Simulation summary

Compound; Functional; Result
silicon contacted by amorphous Ti0.50Si0.50 (sample 11) with In in place of Si at site 1 of plane 3 (4 neighboring Si atoms); HSE06 (VASP, unrelaxed, k points: 2, spin orbit: False); "segregation energy from the bulk -0.81 eV; shift of the electron barrier 0.333 eV"
B-on-Ge defect in atomic layer 3 (site 3, next to 2 Ge and 2 Si atoms) of the Si0.5Ge0.5/amorphous Ti0.50(Si,Ge)0.50 junction, sample 3; r²SCAN (VASP, unrelaxed, k points: 4); "segregation energy from the bulk -0.07 eV; shift of the electron barrier 0.424 eV"
Si/amorphous Ti0.50Si0.50 interface (sample 14) with Ga in place of Si at site 3 of layer 2 (neighboring atoms: 2 Ti and 4 Si); HSE06+SOC; "segregation energy from the bulk -1.57 eV; shift of the electron barrier 0.140 eV"
C-for-Si substitution in layer 4 of a-Ti0.62(Si,Ge)0.38/Si0.5Ge0.5 interface sample 1 (site 1, NN: 2 Ge + 2 Si); r²SCAN (VASP, relaxed, k points: 4); "segregation energy from the bulk -0.01 eV; shift of the electron barrier -0.007 eV; volume added by the dopant -15.9 Å³"